Calculated properties

Q: What does TASK give for Si in place of C close to the boundary between the SiO2 film and the 4H-SiC(11-20) substrate (interface 2, 6.8 Å deep in SiC (4H polytype), site with Si coordination number 4) (remark: one site in one model; one charge is only metastable; the same calculation in HSE06 missed its lab check)?
A: The E_t − E_v (+2/+1), 4H-SiC is -0.31 eV.